Crystal & Symmetry & Case & Method & Remark & Result \\
\hline
LiAl (lithium aluminide) & - & slab model of the (110) surface, thickness t ≈ 11 Å & PBEsol & - & DOS within ~0.2 eV of EF 0.241 states/eV per atom \\
Mo1 W1 & Pmm2 & - & PBE & - & DOS within ~0.2 eV of EF 0.532 states/eV per atom \\
Pd (palladium) & Fm-3m & (001) slab, 15.5 Å thick & PBEsol & - & DOS within ~0.2 eV of EF 2.183 states/eV per atom \\
MgCuAl2 & Cmcm & - & PBE+D3(BJ) & - & DOS within ~0.2 eV of EF 0.263 states/eV per atom \\
MoNi & - & (101) film, about 11 Å thick ({111} on the underlying cubic axes), with Co for the outermost Ni & LDA & - & DOS within ~0.2 eV of EF 1.045 states/eV per atom \\
rock salt tantalum(IV) carbide & Fm-3m & - & PBE & - & DOS within ~0.2 eV of EF 0.320 states/eV per atom; mean Fermi speed 9.473 10⁵ m/s \\
B27 titanium monosilicide(001) surface & - & 7.4 Å thick & PBE & - & DOS within ~0.2 eV of EF 1.030 states/eV per atom \\
C11b tungsten silicide(100) surface & - & 9.7 Å thick & PBE & - & DOS within ~0.2 eV of EF 0.526 states/eV per atom \\
Co4 Fe1 & C2/m & - & PBE & - & DOS within ~0.2 eV of EF 0.946 states/eV per atom; electron spin polarization in an energy window around EF -68.33 %; maximum atom-resolved spin moment 2.588 μB \\
Pt1 Si2 Ti1(100) surface & Pmn21 & 7.1 Å thick & WC & - & DOS within ~0.2 eV of EF 0.618 states/eV per atom \\
TiOBr (titanium(III) oxybromide) & Pmmn & 2D form, layer count 1 & r²SCAN+D3(BJ) & - & DOS within ~0.2 eV of EF 0.522 states/eV per atom \\
PTaC2 & R3m & (11-20) surface, 9.1 Å film & PBE & doubtful: the cells may differ in a second way, such as a distortion that only some of them made, so their differences needn't come from the stated change & DOS within ~0.2 eV of EF 0.425 states/eV per atom \\
C1 Ti1 W1(11-20) surface & P3m1 & 7.5 Å thick & PBE & - & DOS within ~0.2 eV of EF 0.811 states/eV per atom \\
Ag2CuSn & P21/m & (010) surface, 6.9 Å film & PBE & - & DOS within ~0.2 eV of EF 0.312 states/eV per atom \\
AuS & - & (10-10) film, about 10 Å thick & PBEsol & - & DOS within ~0.2 eV of EF 0.699 states/eV per atom \\
In & P63/mmc & (0001) surface, 5.4 Å film & PBEsol+SOC & - & DOS within ~0.2 eV of EF 0.679 states/eV per atom \\
VTaNbC3 & Imm2 & (010) surface, 8.7 Å film & LDA & - & DOS within ~0.2 eV of EF 0.453 states/eV per atom \\
LaAl3 (lanthanum trialuminide) & - & slab model of the (0001) surface, thickness t ≈ 9 Å & LDA & doubtful & DOS within ~0.2 eV of EF 0.565 states/eV per atom \\
Co1 Cu2 & - & slab model of the (0001) surface, around 13 Å thick, {111} surface in the parent cubic setting, substitutional Au on the outermost Cu sites & LDA & - & DOS within ~0.2 eV of EF 0.991 states/eV per atom; electron spin polarization in an energy window around EF -70.05 %; maximum atom-resolved spin moment 1.625 μB \\
Ru1 Si1 V1(110) surface & F-43m & 8.0 Å thick & PBEsol & - & DOS within ~0.2 eV of EF 1.240 states/eV per atom \\
Zr3CN2 & Immm & (010) surface, 4.6 Å film & r2SCAN & - & DOS within ~0.2 eV of EF 0.453 states/eV per atom \\
IrCu3Al5 & Imm2 & (010) surface, 13.0 Å film & PBE & doubtful: the k-mesh, or the interpolation on it, may be too coarse & DOS within ~0.2 eV of EF 0.334 states/eV per atom \\
Mo1 Si2 Ti1 & - & slab model of the (100) surface, thickness: approx. 8 Å, indexing: ordered cell, substitution: Ta for outermost Ti & r2SCAN & - & DOS within ~0.2 eV of EF 0.523 states/eV per atom \\
α-elemental bismuth(11-20) surface & - & 9.2 Å thick & LDA & doubtful & DOS within ~0.2 eV of EF 0.267 states/eV per atom \\
B1 F4 In1 Te1 & F-43m & - & r²SCAN+SOC & doubtful & DOS within ~0.2 eV of EF 0.077 states/eV per atom \\
N2 Ta1 W1 & Imm2 & - & optB88-vdW & - & DOS within ~0.2 eV of EF 0.356 states/eV per atom; mean Fermi speed 5.320 10⁵ m/s \\
Co2AgCu2 & C2/m & - & PBE & - & DOS within ~0.2 eV of EF 0.937 states/eV per atom; electron spin polarization in an energy window around EF -66.66 %; maximum atom-resolved spin moment 1.668 μB \\
Cr1 N3 Ti2 & Immm & - & r2SCAN & - & DOS within ~0.2 eV of EF 0.345 states/eV per atom; electron spin polarization in an energy window around EF -14.06 %; maximum atom-resolved spin moment 2.241 μB \\
C1 Cr1 N2 Nb2(010) surface & Imm2 & 8.6 Å thick & PBEsol & - & DOS within ~0.2 eV of EF 0.415 states/eV per atom; electron spin polarization in an energy window around EF -11.24 %; maximum atom-resolved spin moment 1.568 μB \\
CdGePAs & R3m & (11-20) surface, 6.1 Å film & PBE & - & DOS within ~0.2 eV of EF 0.513 states/eV per atom \\
V2AlC MAX phase & P63/mmc & (11-20) surface, 7.2 Å film & PBE & - & DOS within ~0.2 eV of EF 0.722 states/eV per atom \\
TiP-type HfAs & P63/mmc & (11-20) surface, 3.8 Å film & r2SCAN & - & DOS within ~0.2 eV of EF 0.481 states/eV per atom \\